DFT results

| formula | space group | case | observed | method | remark | result |
|---|---|---|---|---|---|---|
| Al2LiO6Sb | No. 148 | - | - | r2SCAN | - | bulk modulus B 200 GPa |
| L12 NiPd3 | - | - | - | r2SCAN | - | theoretical density 11.20 g/cm³; ΔE vs. competing phases 51 meV atom⁻¹; cohesion energy 4.21 eV atom⁻¹; N(E_F) 1.29 per eV per atom |
| ordered K2HgI1.5Br2.5 | No. 1 | - | - | r2SCAN+rVV10 | - | G-modulus 5 GPa; Young's modulus 14 GPa |
| Ba2MnSi2O7 | P-421m | - | - | r2SCAN | the magnetic order is undecided | magnetic moment 0.00 Bohr magnetons per atom |
| Be4CoSi | No. 216 | - | - | linear response in PBEsol | - | electron-phonon coupling constant 0.41 |
| Fr2IBr5 | R-3m | - | - | r2SCAN+rVV10 | - | magnetic moment 0.00 Bohr magnetons per atom |
| Co4MnSc | No. 216 | - | - | r2SCAN | - | enthalpy of formation -0.24 eV atom⁻¹ |
| chalcopyrite lithium indium telluride | No. 122 | - | density 4.87 g/cm³ (tetragonal) | r2SCAN+rVV10 | - | theoretical density 4.79 g/cm³; cohesion energy 3.07 eV atom⁻¹ |
| Al9Ti10 | No. 139 | - | - | r2SCAN | - | maximum local magnetic moment 0.68 μ_B; saturation magnetization 0.00 T; abs(P(E_F)) 0.0 %; energy advantage of parallel spin alignment over the best alternative arrangement -38 meV per magnetic atom |
| NaCa2Ru2Si2 | I4/mmm | - | - | r2SCAN | - | magnetic moment 0.00 Bohr magnetons per atom |
| Lu2ScTl3 | No. 123 | - | - | r2SCAN | - | magnetic moment 0.00 Bohr magnetons per atom |
| Cr5Li13O18 | No. 2 | - | - | r2SCAN+U+rVV10 | - | volume 8.2 Å³ per atom |
| w-boron nitride | No. 186 | - | - | HSE06 | - | magnetic moment 0.00 Bohr magnetons per atom |
| MgAlCrO4 | Imma | double counting: following, kelvin: 600 | - | PBEsol+DMFT at 600 K | - | share of the density of states projected onto magnetic ions at the poorer gap edge in dynamical mean-field theory (0 if there is no gap or a wide band sets it) 82 %; DMFT lasting moment m averaged over the Cr sites 2.9 μ_B |
| Na2O6TcW | No. 11 | - | - | r2SCAN | - | enthalpy of formation -2.12 eV atom⁻¹ |
| CoLiO8S2 | No. 81 | - | - | r2SCAN+U | - | maximum local magnetic moment 2.86 μ_B; saturation magnetization 0.00 T; energy advantage of parallel spin alignment over the best alternative arrangement -3 meV per magnetic atom |